First-principles data

We ran HISS on Sc3Cu2Ga9 in Immm and found that its density of states N(E) averaged over approximately EF ± 0.4 eV is 0.269 states/eV per atom. When N6STe2Zr6 in P-31m, no. 162 is calculated with PBEsol, the density of states N(E) averaged over approximately EF ± 0.4 eV is 0.081 states/eV per atom, the Hill-averaged shear modulus GH is 75.27 GPa, the VRH Young's modulus is 193.7 GPa, the highest zone-center phonon frequency of the computed cell is 641.9 cm^-1, the Voigt-Reuss-Hill Poisson ratio ν_VRH is 0.286 and the longitudinal sound velocity vl (polycrystalline) is 6.234 km s⁻¹. We ran r²SCAN on Ga substituting for Sb in La2Ni4SbAs3 in P-4m2 (1 in 4) and found that its density of states N(E) averaged over approximately EF ± 0.4 eV is 0.540 states/eV per atom. When a 2D sheet of AsCo2Te2 is calculated with HSE06, the density of states N(E) averaged over approximately EF ± 0.4 eV is 0.164 states/eV per atom. When Ir substituting for Si (Ir_Si) in hexagonal Si3Ti5 (1 in every 12 substituted) is calculated with MS-PBEl, the density of states N(E) averaged over approximately EF ± 0.4 eV is 0.732 states/eV per atom. When a neutral Cu vacancy (next to 7 Cu, 1 Ni and 4 Pt) in Pt3NiCu4 in Amm2 (32-atom cell) is calculated with PBEsol, the density of states N(E) averaged over approximately EF ± 0.4 eV is 1.029 states/eV per atom, the spin polarization near EF is -10.78 %, the net spin magnetization integrated over the cell is 1.361 Bohr magnetons and the largest atomic spin magnetic moment is 0.295 Bohr magnetons. We ran r²SCAN on a neutral vacant Sn site (Va_Sn) (next to 2 Ge and 2 Si) in Ge4Si5Sn3 in Cm, no. 8 (periodic cell with 24 atoms) and found that its density of states N(E) averaged over approximately EF ± 0.4 eV is 0.174 states/eV per atom. When PdSc2Zr in P4/mmm, no. 123 is calculated with r²SCAN, the density of states N(E) averaged over approximately EF ± 0.4 eV is 1.009 states/eV per atom.